Simulation summary

amorphous In-Ga-Zn oxide (In:Ga:Zn = 4:1:1), H atom (of a hydroxyl; nearest O at 0.967 and 2.26 Å; its O has Ga at 1.84 Å (which has 4 O), In at 2.20 Å (6 O)) at interstitial H (charge -1; as a hydroxyl; nearest metals Ga at 2.5 Å, Zn at 2.7 Å, In at 2.7 Å, Zn at 3.1 Å and In at 3.2 Å) | LAK on r2SCAN geometries (remark: such values missed their lab check, which had only other elements; a learned potential made the glass; it may ionize in a larger cell; metals trap two of the electrons, and in HSE06 such forms are almost never as stable as charge +1) | ²H quadrupolar coupling constant (C_Q) 0.295 MHz | quadrupole asymmetry parameter η 0.06
amorphous mixed oxide of indium, gallium and zinc in the atomic proportions 1:1:2, 18 In atoms, defect-free, quenched sample 1 | r2SCAN meta-GGA (remark: not checked against measurements; a learned potential made the glass) | average initial-state chemical shift in In 1s binding energy for the 5 sites that are 5-fold coordinated by oxygen, referenced to the mean over all indium sites 0.01 eV | average initial-state chemical shift in In 1s binding energy for the 11 sites that are 6-fold coordinated by oxygen, referenced to the mean over all indium sites -0.08 eV
unsupported 6-cation-layer (100) slab cleaved from ferroelectric o-HfO2 (Pca21), polar axis c, with 2 HF taken up on each face per 25 Å² cell | r2SCAN+rVV10 (remark: not checked against measurements) | relative change in interlayer spacing from the bulk value for cation layers 1 and 2 (layer 1 at the surface, mean of the two faces) 0.4 % | relative change in interlayer spacing from the bulk value for cation layers 2 and 3 (layer 1 at the surface, mean of the two faces) 0.0 % | relative change in interlayer spacing from the bulk value for cation layers 3 and 4 (layer 1 at the surface, mean of the two faces) 0.0 %
gaseous COBr, name: bromooxocarbon | ωB97M-V//ωB97X-D3(BJ) | ΔE_relax (cation, neutral geometry → cation geometry) -1.89 eV | E⁻(R_anion) − E⁻(R_neutral) for an anion made of weakly interacting fragments -1.36 eV
gas-phase dissociative electron attachment e⁻ + ZrMe(OMe) → ZrMe + OCH3⁻ | PBE0-D3(BJ)//ωB97X-D3(BJ) (remark: not checked against measurements; a ground state's spin is unsure) | 0 K thermochemical threshold energy 3.56 eV
clean amorphous InGaZnO4, I atom (bonded to Si, and to Ga of the surface) of intact adsorbed SiH2I2, coverage 0.86 per nm² | HSE06 ΔSCF on r2SCAN+rVV10 geometries (remark: its lab check passed, but had no case like this; one small patch, and a learned potential made the glass; at best metastable, as a reacted form is lower) | BE(I 3d5/2) relative to E_vac of the surface prior to adsorption (single-line experimental calibration) 625.55 eV
fragmentation of the vapor-phase tetrahydrofuran complex ZnCl2(C4H8O) on electron capture into Cl⁻ and ZnCl(C4H8O), thf: tetrahydrofuran | ωB97M-V//ωB97X-D3(BJ) (remark: not checked against measurements) | 0 K thermochemical threshold energy 1.08 eV
a-Si3N4 with 4.3 NH2/nm² and 4.3 NH/nm², etch step (*N)3SiF + HF(g) + H2O(g) → (*N)2SiF2 + *NH + H2O(g) (HF breaking the Si-N back bond, with H2O as the proton's relay), at the Si that starts bonded to F at 1.61, N at 1.74, N at 1.74 and N at 1.75 Å, whose 1.74 Å bond breaks, 1.16 nm² cell | HSE06-D3(BJ)//r2SCAN+rVV10 with a CCSD(T) cluster correction (remark: not checked against measurements; its edge-sharing tetrahedra may be unusually reactive; one patch of a glass that a learned potential made; one site of one small amorphous model; the surface is metastable, as it has a lower form) | overall reaction energy (isolated reactants to isolated products) -1.09 eV | energy change on forming the adsorbed products from the separated reactants -1.74 eV | desorption energy of the gas-phase product 0.65 eV
N2H4 adsorbate on a bare m-ZrO2(-111) slab, coverage 0.75 per nm², intact | r2SCAN+rVV10 | net QTAIM charge of the adsorbate 0.09 e | ΔE_vac on adsorption -0.90 eV
Sb substituting for Si at the (114)[1-10] symmetric tilt grain boundary in C11b WSi2, one solute atom per 0.82 nm² | GGA-PBEsol (remark: not checked against measurements) | impurity segregation energy at the most favourable site with respect to a substitutional lattice site in bulk WSi2 (negative = exothermic) -0.95 eV
SiC (P63mc, hexagonal), 4H polytype, in biaxial tension in (0001), equal strains in the plane, free along its normal | r2SCAN meta-GGA | relative volume change at 12% biaxial strain 23.5 % | relative volume change at 14% biaxial strain 27.8 % | relative volume change at 16% biaxial strain 32.1 % | relative volume change at 18% biaxial strain 36.5 % | relative volume change at 20% biaxial strain 41.0 % | relative volume change at 22% biaxial strain 45.6 %
α-quartz SiO2 (P3221, trigonal), P–S defect pair (P_{Si}–S_{O}), charge -1 | r2SCAN meta-GGA | QTAIM charge of a single Si atom 2.2 Å away from the defect centre 3.08 e | average net Bader charge of 2 oxygen atoms at a distance of 2.3 Å from the defect centre -1.58 e | QTAIM charge of a single O atom 2.8 Å away from the defect centre -1.61 e | O Bader charge averaged over 2 atoms of the type with the lower signed value among 2 types 3.1 Å from the defect center -1.62 e | q_Bader(O) for one atom 3.1 Å from the defect center (higher of 2 distinct values at this distance) -1.56 e | QTAIM charge of a single Si atom 3.2 Å away from the defect centre 3.23 e